BiLa3Sn4 (I4/mcm), Ga_Sn, 1 in 16 / r²SCAN / energy of substitution -0.09 eV
Al4AsSb3 (P3m1), (11-20) surface, 8.5 Å film / HSEsol / electron affinity χ 3.67 eV
Zr5TaRu8AlGa (P2/m) / GGA-PBEsol / V/N 15.8 Å3/atom
CoGeSc2Si (C2/m) / GGA-PBEsol / V/N 16.0 Å3/atom
HfInRhRu (F-43m) / optPBE-vdW / electronic density of states near the Fermi level (within about 0.4 eV) 0.203 states/eV per atom
(010)-oriented Ni2Si4Zr3 surface (C2/m), 7.8 Å film / HSE12s / theoretical VBM–CBM gap 0.00 eV
S7SeW4 (Cm) / r²SCAN+D3(BJ) (remark: doubtful) / electron band mass 0.53 m_e
In2Ir3V (P4/mmm) / GGA-PBEsol / V/N 15.5 Å3/atom
(010)-oriented AlCu surface (P21/m), 8.0 Å film / HSE / electron work function 4.56 eV
Ta2NbSb (P42/mmc), neutral Ta-on-Nb antisite, 32-atom cell, from the pure elements / r²SCAN+rVV10+SOC / formation energy 0.25 eV
C40 Si2Ti (P6222) / r²SCAN-L / electronic density of states near the Fermi level (within about 0.4 eV) 0.415 states/eV per atom
A15 Nb3Sn, Na_Nb, 1 in 24 / r²SCAN / energy of substitution 1.84 eV
Co2CuVZr2 (C2/m) / LAK (remark: doubtful: it includes the strain energy of another functional's geometry) / mixing energy relative to Zr2VCo3 and Zr2VCu3 in the R-3m structure 55.13 meV atom⁻¹
IMo2SSe6Ta2 (Pm), close pair / r²SCAN+D3(BJ) / closest separation of the I atom pair 3.387 Å
N5Nb3V2 (P-6m2), P_N (next to 3 Nb and 3 V), 1 in 20 / GGA-PBEsol / electronic density of states near the Fermi level (within about 0.4 eV) 0.218 states/eV per atom
FeIr2Pt, (100) slab, about 8 Å thick / HSE (remark: doubtful) / electron work function 5.08 eV
C4Hf8N3 (C2/m), Nb_Hf (next to 4 C and 1 N), 1 in 16 / r²SCAN / unit-cell parameter a 9.148 Å / cell parameter along the b axis 9.152 Å / lattice parameter c 6.469 Å / average distance from the dopant site to its 5 nearest neighbors 2.264 Å / per-atom volume change ΔV/V0 -0.664 %
Cd5S5TeZn (P3m1), V_Cd^{0} (site 5 of 5), 36-atom cell / HSE / theoretical HOMO-LUMO energy gap ΔEHL 0.000 eV
S11SeTa4 (Pm) / DFT-LDA (remark: doubtful: it includes the strain energy of another functional's geometry) / ΔHf -1.01 eV per atom
RbICl (P-1), Cs substituting for Rb, 1 in 10 / GGA-PBEsol / energy of substitution -0.11 eV
(100)-oriented CoSc5 surface (C2/m), 10.1 Å film / HSE (remark: doubtful: it includes the strain energy of another functional's geometry) / specific surface energy 1.16 J m⁻²
La9Ru4In5 (I4/mmm), neutral Ru interstitial, 36-atom cell, from the pure elements / vdW-DF-C09 (remark: doubtful: it includes the strain energy of another functional's geometry) / formation energy 0.80 eV
CuNi2Pd2 (Cmcm) / GGA-PBEsol / V/N 12.4 Å3/atom
monoclinic In2Ge2O7, Er substituting for In, 1 in 6 / GGA-PBEsol / unit-cell parameter a 6.714 Å / cell parameter along the b axis 8.842 Å / lattice parameter c 4.928 Å / average distance from the dopant site to its 6 nearest neighbors 2.279 Å / per-atom volume change ΔV/V0 0.196 %